Calculated properties

reactant complex of the gas-phase protolysis Ru(EtCp)(dmpd) + HCl → Ru(EtCp)Cl + Hdmpd, singlet; Hdmpd: 2,4-dimethyl-1,3-pentadiene, dmpd: 2,4-dimethylpentadienyl by ωB97M-V//ωB97X-D3(BJ) (remark: not checked against measurements) → ΔH(298 K) relative to separated reactants -33.0 kJ mol⁻¹
an isolated pair of neutral Sr atoms, lowest electronic state found, classical scattering by the repulsive part of the potential, by centre-of-mass energy by scalar-relativistic Hartree-Fock (remark: not checked against measurements) → momentum-transfer cross section at 100 eV 5.49 Å², momentum-transfer cross section at 300 eV 3.19 Å², momentum-transfer cross section at 1000 eV 1.61 Å², momentum-transfer cross section at 3000 eV 0.833 Å²
gaseous FeCl(CO), name: carbonylchloroiron by ωB97M-V//ωB97X-D3(BJ) → ΔE_relax (cation, neutral geometry → cation geometry) -0.79 eV
ZnInGaO4 [R3m], Cr on Ga's site, ordered model, charge +1, 2 unpaired electrons, no free-carrier scattering, 1e20 defects/cm³, averaged over directions by PBEsol (partly with r²SCAN force constants) + T-matrix and Boltzmann transport (remark: the same calculation in r2SCAN missed its lab check on dopants that give free carriers; the defect's scattering is probably a little low; leaves out scattering by the defect's spin or reorientation; the real, disordered material conducts heat much less well) → lattice thermal conductivity κL at room temperature for a boundary mean free path of 20 nm 5.21 W/m·K, lattice thermal conductivity κL at room temperature for a boundary mean free path of 100 nm 9.32 W/m·K, lattice thermal conductivity κL at room temperature for a boundary mean free path of 1000 nm 15.9 W/m·K
clean W(110), H2O adsorbed on a full inhibitor layer of methoxytrimethylsilane (bound by SiMe3(OMe) → SiC4H11O* + ½ H2; 2.7 per nm²), slab cell with a surface area of 1.48 nm² by r²SCAN+rVV10 (remark: some of the layer's molecules broke further as it was packed) → shortest distance from the molecule's O to the surface's W 2.34 Å, shortest distance from the molecule's H to the surface's O 2.06 Å, Bader charge of the adsorbate -0.03 e
gas-phase reaction AlH2(Me-amd) → AlH(Me-amd) + H, Me-amd: N,N'-dimethylacetamidinate by rev-vdW-DF2//PBE0-D3(BJ) (remark: not checked against measurements) → enthalpy of reaction at 298 K 354.4 kJ mol⁻¹
a-InGaO (In:Ga = 1:1), O atom (bonded to 4 In; 3.23 Å from the defect) at an O vacancy holding one H (charge +1; as H on metal; the missing O was bonded to 2 In and 1 Ga; nearest metals In at 1.8 Å, In at 2.0 Å, Ga at 2.8 Å, In at 3.6 Å and Ga at 3.7 Å) by r²SCAN (remark: such values missed their lab check; a learned potential made the glass; includes a lasting rearrangement of the glass) → oxygen-17 quadrupolar coupling C_Q -3.59 MHz, quadrupole asymmetry parameter η 0.61
AlN(10-10), with one F on each top Al and one H on each top N, after replacing 3.2 N per nm² by 3 F each, A = 0.93 nm² per surface cell by r²SCAN+rVV10 (remark: a rebuilt layer, which a real surface needn't reach; from a provisional projection) → average ICOHP of the F-Al bonds for added F coordinated to 2 Al -5.06 eV, ⟨ICOBI⟩(F–Al), added F, CN_Al = 2 0.38
amorphous 2:1:2 indium-gallium-zinc oxide, Ga atom (neighbours O at 1.85, 1.87, 1.94, 1.98 and 1.98 Å; nearest metal Ga at 2.81 Å; 2.54 Å from the defect) at interstitial H (charge +1; as a hydroxyl; nearest metals Ga at 2.3 Å, Ga at 2.5 Å, Zn at 2.7 Å, Ga at 3.3 Å and In at 3.3 Å) by LAK on r²SCAN geometries (remark: such values missed their lab check; a learned potential made the glass; includes a lasting rearrangement of the glass) → ⁷¹Ga quadrupole coupling constant (C_Q) -9.6 MHz, quadrupole asymmetry parameter η 0.69
tetragonal P42/nmc Hf0.5Zr0.5O2 with Ga substituting 6.25% of the cation sites and charge-compensating vacancies on 1.56% of the O sites, epitaxially strained to the (001) plane of the polar phase at -1% biaxial strain, in its own lowest-energy orientation, single Hf15Zr15Ga2O63 SQS by r²SCAN+rVV10 (remark: this method missed its lab check) → total energy relative to the ferroelectric orthorhombic (Pca2_1) film 13.2 meV per formula unit
sulfur at a Σ5 coincidence-site-lattice symmetric tilt boundary in fcc Rh, (210) plane and [001] tilt axis, interstitial, 3.1 solute atoms/nm² by PBEsol + Landauer transport (remark: the same calculation in r2SCAN missed its lab check on pure metals' clean boundaries; the solute changed the boundary's structure; may not be converged) → ΔRA relative to the clean boundary 0.13 fΩ m², specific resistance 0.447 fΩ m², ⟨R⟩, average electron reflection probability 51.1 %, Landauer conductance per unit cross-sectional area 1.144 ×10¹⁵ S/m²
surface reaction MoO(ads) → Mo(ads) + O(ads) on Si-terminated t-MoSi2(112), t = tetragonal by rev-vdW-DF2 (remark: the saddle has no imaginary mode on a rigid slab; a much lower path may exist) → r(Mo···O) of the scissile bond in the transition structure 2.21 Å, net Bader charge of the adsorbate at the transition state -1.16 e, ZPE difference between transition state and initial state -0.02 eV
(0001)-oriented beta-Si3N4 with surface concentrations of 6.0 NH2/nm2 and 6.0 NH/nm2, reaction N-SiH2I* + H → N-SiHI* + H2 (hydrogen abstraction by a radical; following N-H* + SiH2I2 → N-SiH2I* + HI; the grafted Si is bonded to one NH of the surface), lateral cell size 1.50 nm² by rev-vdW-DF2//r²SCAN+rVV10 (remark: not checked against measurements) → reaction energy with reactants and products at infinite separation -0.92 eV, ΔE_rxn from separated reactants to products still adsorbed on the surface -0.99 eV, gaseous product desorption energy 0.07 eV
decomposition of chemisorbed or physisorbed CH3CNHCH2 to surface-bound CH3CNCH2 and H on Ni/Si-terminated NiSi(111) by r²SCAN+rVV10//rev-vdW-DF2 (remark: not checked against measurements) → ΔrE for separately adsorbed species -0.49 eV
ZrO2 [P42/nmc], interstitial Pt, with the pure elements as reservoirs by r²SCAN with HSE06 band edges (remark: a lower state may be missing; not checked against measurements) → formation energy for EF in the middle of the band gap 5.52 eV, defect charge state q (EF at midgap) 2 e
electron-induced loss of a singly charged chlorine cation from gas-phase AlCl3(OH2) leaving neutral AlCl2(OH2) and 2 free electrons by PBE0-D3(BJ)//ωB97X-D3(BJ) (remark: not checked against measurements) → thermochemical threshold Eth(0 K) 18.07 eV